Calculated properties

Formula, Symmetry, Theory, Minimum potassium–bromine bond distance d_min [angstrom], Minimum potassium–iodine bond distance d_min [angstrom], Minimum cesium–bromine bond distance d_min [angstrom]
KCsIBr, No. 160, r²SCAN+rVV10, 3.35, 3.50, 3.60